Computed values

crystal & symmetry & case & theory & remark & result \\
\hline
Li2CdGeO4 & Pmn2_1, no. 31 & - & r2SCAN+rVV10 & - & shear modulus 37 GPa; Young's modulus 97 GPa \\
Cu7Si & Fm-3m, no. 225 & - & r2SCAN+rVV10 & - & shear modulus 58 GPa; Young's modulus 157 GPa \\
Li2MnTeO6 & R3, no. 146 & - & r2SCAN+U & - & calculated band gap 1.79 eV \\
La3PtGe3 & Imm2 & - & DFT (r2SCAN) & - & density 7.70 g/cm³; energy above competing phases 42 meV/atom; cohesive energy 5.18 eV/atom; states at Fermi level 0.59 per eV per atom \\
GeSiTe3 & P2_1/c, no. 14 & - & hybrid DFT (HSE06) & - & calculated least direct gap 1.74 eV; calculated band gap with spin-orbit coupling 1.62 eV \\
Ba5Y8Zn4O21 & I4/m & - & DFT (r2SCAN) & - & magnetic moment 0.00 μB/atom \\
MgZn2-type BaMg2 & - & H_i defect & revTPSS & in a cell of 12 atoms & binding energy of one added H atom 0.40 eV; volume that one added H atom takes up 2.5 Å³ \\
Zr6Ru7Al16 (111) & Fm-3m, no. 225 & - & DFT (r2SCAN) & - & adsorption energy of H by r2SCAN -1.361 eV; adsorption energy of CO by r2SCAN -3.29 eV; adsorption energy of H less that of CO by r2SCAN 1.93 eV \\
Li2Ca3Zn2P4 & C2/m & - & r2SCAN+rVV10 & - & shear modulus 37 GPa; Young's modulus 90 GPa \\
LiSrPd2As2 (11-22) & P-3m1, no. 164 & - & DFT (r2SCAN) & - & work function 3.70 eV \\
SnVO4 & I4_1md, no. 109 & element: O & r2SCAN+U & - & energy of a vacancy of O in a face 2.75 eV \\
BiAl(BO3)2 & C2 & - & the study of doping limits (r2SCAN, against HSE06's band edges) & - & n-type doping limit below the conduction-band bottom 1.14 eV \\